{"formula": "Nb5 Ti1", "sg": "Cmmm", "case": "under an applied pressure of 5 GPa", "xc": "SevenNet-l3i5 (machine-learned potential)", "lowest zone-centre optic mode frequency (negative when imaginary) [cm⁻¹]": 89.20}
{"formula": "α-vanadium(V) oxide", "sg": "Pmmn", "lab value": "electronic permittivity = 4, refractive index = 2.42", "xc": "DFT-r2SCAN", "lowest zone-centre optic mode frequency (negative when imaginary) [cm⁻¹]": 65.90, "average ε_∞": 5.009, "zero-frequency electronic refractive index (directional average)": 2.238}
{"formula": "Bi1 Co1 S1", "sg": "Pmn2_1", "case": "+1.5% (010) biaxial strain", "xc": "DFT-HSE06", "lowest zone-centre optic mode frequency (negative when imaginary) [cm⁻¹]": 88.21}
{"formula": "Mg1 Pb3 S5 Sn1", "sg": "R3m", "xc": "DFT-r2SCAN", "lowest zone-centre optic mode frequency (negative when imaginary) [cm⁻¹]": 30.88}
{"formula": "Cl4 Na1 O1 Ta1", "sg": "C2", "case": "-1.6% (100) biaxial strain", "xc": "MACE-MPA-0+D3(BJ) (machine-learned potential)", "lowest zone-centre optic mode frequency (negative when imaginary) [cm⁻¹]": -44.03}
{"formula": "Gd2BiO2", "sg": "I4/mmm", "case": "+2% biaxial strain in the (001) plane, other dimensions held", "xc": "DFT-PBEsol", "lowest zone-centre optic mode frequency (negative when imaginary) [cm⁻¹]": 49.77}
{"formula": "In4Ga3Sb2As5", "sg": "R3m", "xc": "PET-OMAD-S (machine-learned potential)", "lowest zone-centre optic mode frequency (negative when imaginary) [cm⁻¹]": 23.73, "lattice thermal conductivity (κ_xx + κ_yy + κ_zz)/3 at room temperature [W/(m·K)]": 10.35, "κ_L (⊥ c, 300 K) [W/(m·K)]": 11.28, "lattice thermal conductivity κ_L along c at room temperature [W/(m·K)]": 8.483, "lattice thermal conductivity (κ_xx + κ_yy + κ_zz)/3 at room temperature with one isotope per element [W/(m·K)]": 10.40}
{"formula": "C4 Te6", "sg": "P2_1/c", "xc": "rVV10", "lowest zone-centre optic mode frequency (negative when imaginary) [cm⁻¹]": 27.02}
{"formula": "Cu1 Mn1 Zn6", "sg": "P4/mmm", "case": "+2% (001) biaxial strain", "xc": "DFT-PBEsol", "lowest zone-centre optic mode frequency (negative when imaginary) [cm⁻¹]": 103.1}
{"formula": "Cd4 Hg1 S4 Te1", "sg": "Imm2", "case": "+2% (001) biaxial strain", "xc": "DFT-r2SCAN", "lowest zone-centre optic mode frequency (negative when imaginary) [cm⁻¹]": 29.04}
{"formula": "SrPbSn2O6", "sg": "Imm2", "xc": "DFT-PBEsol", "lowest zone-centre optic mode frequency (negative when imaginary) [cm⁻¹]": 51.50, "average ε_∞": 5.372, "zero-frequency electronic refractive index (directional average)": 2.318}
{"formula": "Hf2 S1 Se5 Sn1", "sg": "P3m1", "xc": "rVV10", "lowest zone-centre optic mode frequency (negative when imaginary) [cm⁻¹]": 17.23}
{"formula": "As6 In7 P1", "sg": "R3m", "xc": "DFT-r2SCAN", "lowest zone-centre optic mode frequency (negative when imaginary) [cm⁻¹]": 25.99}
{"formula": "Cs1 Rb1 Te1", "sg": "P4/nmm", "case": "+1.5% (001) biaxial strain", "xc": "DFT-PBEsol", "lowest zone-centre optic mode frequency (negative when imaginary) [cm⁻¹]": 39.64, "average ε_∞": 3.582, "zero-frequency electronic refractive index (directional average)": 1.893, "optical birefringence (extraordinary minus ordinary)": -0.004}
{"formula": "AuZn2AlTe4", "sg": "I-42m", "xc": "rev-vdW-DF2", "remark": "doubtful: the pseudopotential, basis or grid may have caused an error", "lowest zone-centre optic mode frequency (negative when imaginary) [cm⁻¹]": -83.12}
{"formula": "MgZn2In2O6", "sg": "R3m", "xc": "MACE-MPA-0 (machine-learned potential)", "lowest zone-centre optic mode frequency (negative when imaginary) [cm⁻¹]": 54.29}
{"formula": "Na2MoO2Se2", "sg": "C2/c", "xc": "DFT-PBEsol", "lowest zone-centre optic mode frequency (negative when imaginary) [cm⁻¹]": 25.22, "average ε_∞": 4.809, "zero-frequency electronic refractive index (directional average)": 2.193}
{"formula": "As1 C2 Hf4 Te1", "sg": "P-6m2", "xc": "SevenNet-l3i5 (machine-learned potential)", "lowest zone-centre optic mode frequency (negative when imaginary) [cm⁻¹]": 47.89}
{"formula": "ruthenium", "case": "ε = +3% along [0001], all other strain components zero", "xc": "MACE-MPA-0 (machine-learned potential)", "lowest zone-centre optic mode frequency (negative when imaginary) [cm⁻¹]": 143.6}
{"formula": "tritin tetroxide", "sg": "P2_1/c", "case": "+3.6% (100) biaxial strain", "xc": "DFT (LDA)", "lowest zone-centre optic mode frequency (negative when imaginary) [cm⁻¹]": 78.34}
{"formula": "Al1 In3 N5 Sc1", "sg": "R3m", "case": "ε = +3% along [1-100], all other strain components zero", "xc": "DFT-r2SCAN", "lowest zone-centre optic mode frequency (negative when imaginary) [cm⁻¹]": 57.38}
{"formula": "Al1 In2 N4 Sc1", "sg": "C2/m", "xc": "DFT-PBEsol", "lowest zone-centre optic mode frequency (negative when imaginary) [cm⁻¹]": 129.3, "average ε_∞": 8.471, "zero-frequency electronic refractive index (directional average)": 2.910}
{"formula": "As2 Be1 K3 Rb1", "sg": "R3m", "case": "in the unit cell of K3RbBeP2", "xc": "DFT-PBEsol", "lowest zone-centre optic mode frequency (negative when imaginary) [cm⁻¹]": 37.90}
{"formula": "Hf3 Se2", "sg": "I4/mmm", "case": "+1.5% axial strain in the [110] direction", "xc": "HSE06+D3(BJ)", "lowest zone-centre optic mode frequency (negative when imaginary) [cm⁻¹]": 80.53}
{"formula": "Mg1 O8 Zn7", "sg": "P3m1", "xc": "DFT-r2SCAN", "lowest zone-centre optic mode frequency (negative when imaginary) [cm⁻¹]": 89.05, "average ε_∞": 4.052, "zero-frequency electronic refractive index (directional average)": 2.013}
{"formula": "Ge4 Ru3 W1", "sg": "R3", "xc": "SevenNet-l3i5 (machine-learned potential)", "lowest zone-centre optic mode frequency (negative when imaginary) [cm⁻¹]": 79.27}
{"formula": "Ge1 La2 Mo1 O8", "sg": "I-4", "case": "biaxially strained by +2.4% in the (001) plane, cell otherwise fixed", "xc": "DFT-PBEsol", "lowest zone-centre optic mode frequency (negative when imaginary) [cm⁻¹]": 82.25, "average ε_∞": 4.676, "zero-frequency electronic refractive index (directional average)": 2.163, "optical birefringence (extraordinary minus ordinary)": -0.054}
{"formula": "Au5 Ba2 S6 Y1", "sg": "C2/m", "case": "in the unit cell of Ba2YAg5S6", "xc": "DFT-r2SCAN", "lowest zone-centre optic mode frequency (negative when imaginary) [cm⁻¹]": -40.47}
{"formula": "Ag1 Cl4 Li3", "sg": "R3m", "case": "biaxially strained by +2% in the (0001) plane, cell otherwise fixed", "xc": "DFT-r2SCAN", "lowest zone-centre optic mode frequency (negative when imaginary) [cm⁻¹]": 24.25, "average ε_∞": 2.618, "zero-frequency electronic refractive index (directional average)": 1.618, "optical birefringence (extraordinary minus ordinary)": -0.003}
{"formula": "yttrium diboride", "sg": "I4/mmm", "case": "in the unit cell of YC2", "xc": "PET-OMAD-S (machine-learned potential)", "lowest zone-centre optic mode frequency (negative when imaginary) [cm⁻¹]": -103.4}
{"formula": "Hf1 N4 Nb2 V1", "sg": "P3m1", "xc": "PET-OMat-S (machine-learned potential)", "lowest zone-centre optic mode frequency (negative when imaginary) [cm⁻¹]": 88.90}
{"formula": "InGa5P4As2", "sg": "P3m1", "xc": "PET-OMat-S (machine-learned potential)", "lowest zone-centre optic mode frequency (negative when imaginary) [cm⁻¹]": 35.23}